Crystal  Symmetry  Case  Theory  Remark  Result
MgZnSe2  P-4m2  H on Se's site, an ordered alloy  r2SCAN+rVV10 with HSE06 band edges  this method missed its lab check  highest thermodynamically stable charge state 1 e; lower end of the stable charge-state range -1 e
OH-terminated m-HfO2(-111) (terminal OH: 2.3 nm⁻², bridging OH: 2.3 nm⁻²)  -  surface O atom (bonded to 2 Hf, and to Zr of the adsorbate; 0.7 Å below the adsorbate-free surface's top heavy atom) beside the adsorbed product of the step O-H* + O-Zr(C5H5)(NMe2)2* → (O)2Zr(C5H5)(NMe2)* + HNMe2 (earlier: ZrCp(NMe2)3 binds at O-H and loses NMe2 as HNMe2), coverage 0.76 per nm²  r2SCAN+rVV10  the product may have lower forms  minimum O–Hf bond length 2.03 Å; largest bonded O–Hf distance 2.14 Å; surface–adsorbate O–Zr bond length 2.08 Å